First-principles data

Task: estimate the r2SCAN+rVV10 with HSE06 band edges result for P4/nmm BiOF(001) with a Pmc21 AlGaN2(100) [wurtzite (11-20)] overlayer.
Answer: valence band lineup (AlGaN2 measured from BiOF) 1.68 eV and conduction band lineup (AlGaN2 measured from BiOF) 1.87 eV

Task: estimate the r2SCAN+rVV10 result for R-3m YOF(0001)/C2/c BiO2(111).
Answer: ideal work of separation 1.19 J m⁻², shortest film–substrate distance 2.28 angstrom and interface dipole Δ -0.535 eV

Q: What does r2SCAN+rVV10 with HSE06 band edges give for Fm-3m Co2FeAl(100) on a Fd-3m C(100) substrate (remark: this method failed a lab check: a barrier's change between two metals on one substrate)?
A: The Schottky barrier to the conduction band is 4.17 eV and the Schottky barrier to the valence band is 1.13 eV.

Task: estimate the r2SCAN+rVV10 with HSE06 band edges result for Fm-3m BaF2(111) on P-3m1 La2O3(0001).
Answer: valence band lineup (BaF2 measured from La2O3) -3.45 eV and conduction band lineup (BaF2 measured from La2O3) 0.114 eV

Q: What does r2SCAN+rVV10 give for I4/mcm CuAl2(101)/P63mc AlN(10-10)?
A: The shortest film–substrate distance is 1.90 angstrom and the interface dipole Δ is 0.881 eV.

Task: estimate the r2SCAN+rVV10 result for F-43m ZnS(110)/Pm-3m LaAlO3(110).
Answer: ideal work of separation 1.37 J m⁻², shortest film–substrate distance 2.00 angstrom and interface dipole Δ 1.45 eV

Q: What does r2SCAN+rVV10 give for P-3m1 Ag2F(10-10)/P-43m Cu3TaS4(110) (remark: this method failed a lab check: work of separation)?
A: The ideal work of separation is 1.08 J m⁻².

Q: What does r2SCAN+rVV10 give for P63/mmc MoS2(0001)/P-3m1 SnS2(0001)?
A: The ideal work of separation is 0.268 J m⁻², the shortest film–substrate distance is 3.41 angstrom and the interface dipole Δ is 0.0444 eV.

Task: estimate the r2SCAN+rVV10 with HSE06 band edges result for monolayer PtTeS stacked on monolayer W0.5Mo0.5Se2 (remark: unreliable, as it has next to no gap).
Answer: conduction band lineup (PtTeS measured from W0.5Mo0.5Se2) -1.43 eV

Task: estimate the a dielectric-dependent hybrid+SOC result for the Ca0.5Sr0.5SnO3/NaTaO3 interface, pseudomorphic on SrTiO3(001).
Answer: valence band lineup (Ca0.5Sr0.5SnO3 measured from NaTaO3) -0.356 eV, calculated bandgap of Ca0.5Sr0.5SnO3 5.00 eV and calculated bandgap of NaTaO3 4.45 eV

Task: estimate the r2SCAN result for tetragonal Hf9CdSn2 (P4/mmm, no. 123) (partner: MgO(001)).
Answer: adhesion energy per unit area on MgO(001) from r2SCAN DFT 1.95 J m⁻²

Task: estimate the r2SCAN result for cubic Sc6In2O (Fm-3m, no. 225).
Answer: K0 82 GPa